Calculated properties

PBEsol run on interstitial S at the asymmetric 52.2° grain boundary (3 -4 0)/(2 -11 10) (Σ75) in bcc Mo, site ranked 67 of 93 from the most stable by a learned potential, 0.67 solute atoms per nm² (remark: not checked against measurements) finished: segregation energy from its most stable site in bulk Mo (negative if bound) = -0.03 eV